First-principles data

- diamond cubic Si [Fd-3m], S on Si's site next to interstitial O, charge 0, Cs symmetry, atom: the defect's O, with 2 Si as neighbours: DFT-r2SCAN ∠(Si–O–Si) 173 degrees
- β-Si3N4 [P63/m], interstitial O next to interstitial O, charge -1, C1 symmetry, atom: the defect's O with the longer distance to its nearest Si, with 2 Si as neighbours: DFT-r2SCAN ∠(Si–O–Si) 132 degrees